At the r²SCAN level, m-phase HfO$_2$ (P21/c) with a silicon content of 6.25% of all cations (in-plane lattice fixed to the polar phase's (001) plane at +2% biaxial strain, most stable orientation of this phase, one Hf$_{30}$Si$_2$O$_{64}$ special quasirandom structure) (remark: not checked against measurements) shows a ⟨ε^S⟩, static relative permittivity of 17.6, an ε$_{zz}$(0) at fixed strain, z along the film normal, long and twofold axes perpendicular to z of 19.7, an ε$_∞$ (mean) of 4.45, a lowest principal clamped static permittivity ε^S of 15.0, an intermediate principal static dielectric constant (strain-clamped) of 17.8 and a maximum principal value of the clamped static dielectric tensor (constant strain) of 20.0.
At the DFT-LDA level, a rutile TiO$_2$ supercell (16 formula units) containing 1 oxygen vacancy and 2 Al substituting for Ti (lowest arrangement found, (100) film at -2% biaxial strain, space group Cm, the ideal rutile cell's axes, single domain at 0 K and fixed strain) (remark: the same calculation in r2SCAN+rVV10 missed its lab check; the rutile cell can't hold a distortion that may lower it; undoped rutile TiO2 comes out much too soft) shows an average total (electronic + ionic) dielectric constant of 94.5, a static out-of-plane permittivity of 72.3, a static relative permittivity along the a axis of 72.6, a static dielectric tensor component ε$_{bb}$ of 57.3 and a static ε$_r$ along c of 154.
According to GGA-PBEsol, a rutile TiO$_2$ supercell (12 formula units) containing 1 oxygen vacancy and 1 Mg substituting for Ti (lowest arrangement found, stress-free, space group Pm, the ideal rutile cell's axes a ≤ b, single domain at 0 K and fixed strain) (remark: the same calculation in r2SCAN+rVV10 missed its lab check; a very soft mode makes the permittivity uncertain along one axis; the cell is polar, so this may be a frozen ferroelectric's response; undoped rutile TiO2 comes out much too soft) has an average total (electronic + ionic) dielectric constant of 183, a static relative permittivity along the a axis of 118, a static dielectric tensor component ε$_{bb}$ of 118 and a static ε$_r$ along c of 313.
At the r²SCAN+rVV10 level, monoclinic (P21/c) Hf0.5Zr0.5O2 with Y on 6.25% of the cation sites and compensating vacancies on 1.56% of the O sites (clamped to the polar phase's (001) plane at +1% biaxial strain, in its own lowest orientation, one quasi-random Hf15Zr15Y2O63 cell) (remark: not checked against measurements) shows a ⟨ε^S⟩, static relative permittivity of 18.7, a clamped out-of-plane static dielectric constant with the long axis normal to the film and the 2-fold axis in-plane of 15.9, an ε$_∞$ (mean) of 4.67, a lowest principal clamped static permittivity ε^S of 15.6, an intermediate principal static dielectric constant (strain-clamped) of 20.0 and a maximum principal value of the clamped static dielectric tensor (constant strain) of 20.5.
According to DFT-LDA, the 8-formula-unit SrTiO$_3$ perovskite supercell with 6 Sn substituted for Ti (one stress-free quasi-random supercell, space group: P21, pseudocubic axes: a ≤ b ≤ c, single domain, temperature: 0 K, strain: fixed) (remark: the same calculation in r2SCAN+rVV10 missed its lab check; omits the quantum motion that keeps real SrTiO3 non-polar) has an average total (electronic + ionic) dielectric constant of 23.5, a static relative permittivity along the a axis of 23.3, a static dielectric tensor component ε$_{bb}$ of 25.4 and a static ε$_r$ along c of 21.7.
At the r²SCAN+rVV10 with PBEsol's Born charges and ε∞ level, perovskite-structured CaHfO$_3$ ((110) film, biaxial ε$_∥$ = +2%, SG Pnma, pc axes a ≤ b, monodomain, 0 K, const. strain) (remark: not checked against measurements) shows an average total (electronic + ionic) dielectric constant of 32.2, a static out-of-plane permittivity of 24.1, a static relative permittivity along the a axis of 23.7, a static dielectric tensor component ε$_{bb}$ of 23.7 and a static ε$_r$ along c of 49.1.
According to DFT-LDA, t-Hf$_{0.5}$Zr$_{0.5}$O$_2$:Mn (P42/nmc) with 6.25% Mn on the cation sublattice and 3.12% charge-compensating V_O on the O sublattice (fully relaxed, single Hf$_{15}$Zr$_{15}$Mn$_2$O$_{62}$ SQS) (remark: the same calculation in r2SCAN+rVV10 missed its lab check) has a ⟨ε^S⟩, static relative permittivity of 39.0, a lowest principal clamped static permittivity ε^S of 22.1, an intermediate principal static dielectric constant (strain-clamped) of 41.7 and a maximum principal value of the clamped static dielectric tensor (constant strain) of 53.2.
According to r²SCAN, monoclinic (P21/c) ZrO2 with Sc on 6.25% of the cation sites and Ta on 6.25% of the cation sites (stress-free, one quasi-random Zr28Sc2Ta2O64 cell) has a ⟨ε^S⟩, static relative permittivity of 20.4, a lowest principal clamped static permittivity ε^S of 16.7, an intermediate principal static dielectric constant (strain-clamped) of 21.4 and a maximum principal value of the clamped static dielectric tensor (constant strain) of 23.1.